Crystal  Symmetry  Case  Theory  Remark  Result
fergusonite LuNbO4  C2/c  (110) surface, 9.3 Å film  r2SCAN+D3(BJ)  -  theoretical E$_{gap}$ 3.96 eV
Ni$_{2}$CuSn$_{4}$ intermetallic  R$\bar{3}$m  (10$\bar{1}$1) face, 7.1 Å film  DFT-HSE06  doubtful: it includes the strain energy of another functional's geometry  surface energy σ 0.88 J m⁻²
iron cobalt nitride FeCo$_{3}$N$_{4}$  P$\bar{4}$3m  -  DFT-PBEsol  -  ΔE$_{f}$ -0.12 eV/atom
LaCu6Si2  P4/mmm  neutral Cu vacancy (8-fold site), 36-atom cell  DFT-PBEsol  -  mean density of states in a window of roughly ±0.4 eV centred on E$_{F}$ 0.361 states/eV per atom